First-principles data

Within rev-vdW-DF2, an R-type (AbA BcB) heterobilayer of WSSe atop WSe<sub>2</sub> (S-W-Se with S at the interface) (site order bottom to top, uppercase = anion, coherently strained layers) (remark: not checked against measurements; sensitive to the choice of valence shells) is found to have an interlayer separation measured between the facing planes of atoms of 3.070 Å.

an antiparallel bilayer of ZrS2 on GaSe in AbbA BaC stacking (sites lettered from the bottom, anions in capitals, strained to a common lattice) was studied in r2SCAN+rVV10 (remark: not checked against measurements), where its interlayer separation measured between the facing planes of atoms equals 3.221 Å, its potential step (top vacuum minus bottom vacuum) equals -50.7 mV, its rigid-layer shear mode frequency equals 13.2 1/cm, its rigid-layer breathing mode frequency equals 31.2 1/cm and its electron transfer from the bottom layer to the top layer equals 1.60 ×10¹² cm⁻².